First-principles data

As₂CuSmZn in P3m1; r2SCAN+U; atomic volume 20.1 Å³ per atom
GeMn₃Ta₂ in P3̄m1; r2SCAN meta-GGA; calculated band gap 0.00 eV